Calculations on the (0001) surface of Co3Ir2Ga4Al2 (P-3m1) (no spin) with PBEsol yield a specific surface energy of 1.67 J/m^2.
Calculations on the (101̄7) surface of NaIrS₂ (R3̄m, rhombohedral) with r²SCAN+rVV10 yield a specific surface energy of 0.91 J/m^2.
Calculations on the (113) surface of HfRuIrIn (P4₂/mmc, tetragonal) with r2SCAN yield a specific surface energy of 2.29 J/m^2.
Calculations on the (10-11) surface of Li15Al16O32 (R-3m) with r2SCAN yield a specific surface energy of 1.10 J/m^2.
Calculations on the (011̄2) surface of Sr₃IrO₆ (R3̄c, rhombohedral) with r2SCAN yield a specific surface energy of 0.85 J/m^2.
Calculations on the (100) surface of CsRuIr2As3 (P21/m) with r2SCAN yield a specific surface energy of 0.18 J/m^2.
Calculations on the (10-14) surface of Zn3Re4Si5O6N10 (R3m) with PBEsol (remark: may be polar) yield a specific surface energy of 2.09 J/m^2.
With r2SCAN, we obtain for the (0001) surface of Ni₅ZnGe₃ (P6₃/mcm, hexagonal) (spin polarization neglected) (remark: perhaps lowered by a distortion) a specific surface energy of 1.12 J/m^2.
Calculations on the (110) surface of Cu₂Mo₄O₁₃ (P1̄, triclinic) with r2SCAN yield a specific surface energy of 0.22 J/m^2.
With r2SCAN, we obtain for the (101̄0) surface of Na₃Sc₈Zr₃S₁₆ (P6₃/mmc, hexagonal) a specific surface energy of 0.73 J/m^2.
Calculations on the (10-17) surface of Sr2La2O5 (R-3m) with r²SCAN+rVV10 (remark: perhaps lowered by a distortion) yield a specific surface energy of 1.25 J/m^2.
With r2SCAN, we obtain for the (100) surface of Mn₃B (P4₂/n, tetragonal) a specific surface energy of 2.29 J/m^2.
With r2SCAN, we obtain for the (001) surface of HfGeSi (Cmcm) a specific surface energy of 1.36 J/m^2.
Calculations on the (311) surface of B1 chromium(III) nitride with r2SCAN yield a specific surface energy of 2.76 J/m^2.
With r2SCAN, we obtain for the (303̄1) surface of BaCo₂Al₉ (P6/mmm, hexagonal) (spin polarization neglected) a specific surface energy of 1.45 J/m^2.
With r2SCAN, we obtain for the (101) surface of AgHg2GaS4 (I-42m) a specific surface energy of 0.29 J/m^2.
With r2SCAN, we obtain for the (211) surface of Sr₂NiNbO₆ (I4/m, tetragonal) a specific surface energy of 1.14 J/m^2.
Calculations on the (001) surface of CsRh₄Ge₃ (P4/nmm, tetragonal) with r²SCAN+rVV10 yield a specific surface energy of 0.48 J/m^2.
Calculations on the (101̄1) surface of FeGa (R3̄m, rhombohedral) with r2SCAN yield a specific surface energy of 1.47 J/m^2.
Calculations on the (113) surface of LaBiSe₄ (P4/nmm, tetragonal) with r²SCAN+D4 yield a specific surface energy of 0.48 J/m^2.
Calculations on the (122̄) surface of CsHf₂Te₃Se (P2₁/m, monoclinic) with LDA yield a specific surface energy of 0.35 J/m^2.
Calculations on the (10-13) surface of TiOs3Si2 (P-3m1) with r2SCAN yield a specific surface energy of 2.48 J/m^2.
With PBEsol, we obtain for the (112̄4) surface of NiPdGe (P6₃/mmc, hexagonal) (spin polarization neglected) (remark: perhaps lowered by a distortion) a specific surface energy of 1.43 J/m^2.
With PBEsol, we obtain for the (001) surface of Ti₃CuAu₂ (Pmma, orthorhombic) a specific surface energy of 1.85 J/m^2.
Calculations on the (321) surface of tetragonal pentamolybdenum trisilicide (I4/mcm, tetragonal) with r2SCAN yield a specific surface energy of 2.57 J/m^2.
With r²SCAN+rVV10, we obtain for the (100) surface of KWO₃ (Pn3̄, cubic) (remark: perhaps lowered by a distortion) a specific surface energy of 0.90 J/m^2.
Calculations on the (111) surface of Ti₂Fe₂Os₂AlSb (P4̄m2, tetragonal) (spin polarization neglected) with r2SCAN yield a specific surface energy of 2.73 J/m^2.
With r2SCAN, we obtain for the (110) surface of Cu2V2O7 (Fdd2) a specific surface energy of 0.49 J/m^2.
With PBEsol, we obtain for the (310) surface of Mo3N4 (Pm-3m) (remark: perhaps lowered by a distortion) a specific surface energy of 1.15 J/m^2.
With r2SCAN, we obtain for the (101) surface of Sr₃Al₂N₄ (Pnna, orthorhombic) a specific surface energy of 1.16 J/m^2.
Calculations on the (201) surface of Pt₃Ti₂Ta₂O₁₂ (Pn3̄, cubic) with r2SCAN (remark: may be polar) yield a specific surface energy of 1.00 J/m^2.
Calculations on the (100) surface of Na₂Ir₂O₇ (I4₁md, tetragonal) with r2SCAN yield a specific surface energy of 0.97 J/m^2.